Simulation summary

| Formula | Space group | Theory | Lowest optical phonon at the zone centre (negative if imaginary) [cm⁻¹] |
|---|---|---|---|
| SrCaRh2O6 | C2/m | SevenNet-0 (machine-learned potential) | 56.70 |